DFT results

| Crystal | Case | Method | Remark | Lowest temperature of the ALD window (scanned from 50 to 400 °C) [°C] |
|---|---|---|---|---|
| thermal ALD of Ru on Ru(0001) using Ru(acac)3 and N2H4 | doses: 10 Pa for 2 s then 100 Pa for 10 s, with 5 s purges, acac: acetylacetonate | a mean-field microkinetic model on optB88-vdW//rev-vdW-DF2 (worse than guessing on published processes) | this model missed its lab check; the model has no sink for the precursor's carbon, so any that stays limits growth | 300 |